First-principles data

- Fe3Al13 (11-20) surface (#161), terminated by half a layer of Al over 2 Al: r²SCAN WF 4.18 eV
- ThAu (Cmcm), (010) surface, ending in Th over Au: r²SCAN WF 2.84 eV
- Ba3Ge2N2 (P21/m), (20-1) surface, ending in Ba over Ba and BaGeN: r²SCAN+rVV10 WF 2.57 eV
- Zr3NiPt2ZnAl2 (011) surface (#38), terminated by half a layer of Zn over ZrNiAl: r²SCAN WF 4.23 eV
- V3As2 (100) surface (#83), terminated by As (out of VAs) over V, V, As, 2 V, As, V, V, As, VAs and V: r²SCAN WF 4.38 eV
- Sr2Cu3O4Br2 (I4/mmm), (112) surface, ending in Cu2O2 over Sr: r²SCAN WF 4.37 eV
- SrRh2F11 (110) surface (#140), terminated by F (out of Rh2F4) over RhF4: r²SCAN WF 7.40 eV
- Ta4C3 (0001) surface (#160), terminated by Ta over C, Ta and C: r²SCAN WF 4.89 eV
- Y8C3O (10-17) surface (#166), terminated by 2 Y over 2 Y, 2 C and 2 Y: r²SCAN+rVV10 WF 3.37 eV
- Hf4NbC5 (10-11) surface (#166), terminated by half a layer of C over Hf, C, Hf, C and Nb: r²SCAN WF 3.95 eV
- Sr7In3O2 (010) surface (#65), terminated by Sr over In: r²SCAN WF 2.48 eV
- Ag2(O2)F3 (001) surface (#2), terminated by F over Ag: r²SCAN WF 6.38 eV
- Zr2Ni2In (P4/mbm), (110) surface, ending in half a plane of In over Zr: r²SCAN WF 4.15 eV
- skutterudite IrAs3 (100) surface, terminated by half a layer of As over As and Ir: r²SCAN WF 5.08 eV
- Zr3Au2Al (111) surface (#227), terminated by 3 Al over Au: r²SCAN WF 4.15 eV
- Ag2CdSnTe3S (010) surface (#8), terminated by CdSnTeS over Ag: r²SCAN+rVV10 WF 5.26 eV
- BiInTe2 (01-12) surface (#160), terminated by In over Te: r²SCAN+rVV10 WF 3.70 eV
- CaAuZnSi2 (I-4m2), (112) surface, ending in Si over CaAuZn: r²SCAN WF 4.37 eV
- Li2PtSb (F-43m), (100) surface, ending in LiPt over LiSb: r²SCAN WF 3.33 eV
- Sc3IrZn3Ge2 (0001) surface (#189), terminated by Sc3Ir over Zn3Ge2: r²SCAN WF 4.06 eV
- Ca5Pd2 (001) surface (#15), terminated by CaPd over Ca: r²SCAN WF 2.94 eV
- SbTeSe3 (001) surface (#11), terminated by half a layer of Se over Se and Sb: r²SCAN+rVV10 WF 5.04 eV
- Cu2AlS3 (031) surface (#44), terminated by half a layer of S over Cu2Al: r²SCAN WF 5.10 eV
- Zr2CoP (001) surface (#11), terminated by Zr over P: r²SCAN WF 2.48 eV